Simulation summary

* triclinic Bi2CoPd3O8 (P-1): r²SCAN+U nearest neighbours (Co–O) 1.89 Å, nearest neighbours (Pd–O) 1.97 Å, nearest neighbours (Bi–O) 2.26 Å